DFT results

At the transition-state theory on r2SCAN+rVV10 (no better than guessing on published processes) level, the initial uptake of tricarbonyl(2,3-dimethylbutadiene)ruthenium with no inhibitor on bare W(110) versus methylated amorphous SiO2 (a model of SiOCH), with 2.8 Si-CH3 and 1.4 OH per nm² (precursor at 10 Pa) (remark: this method missed its lab check on sticking probabilities; first steps on ideal surfaces, not a film's selectivity; one patch of a glass that a learned potential made; the slab may have a lower form; this approach missed its lab check on selectivity; uptake on SiOCH may be too low; uptake on W(110) may be too high) shows a log10 of the uptake rate on W(110) over that on SiOCH (150 °C) of 13.3.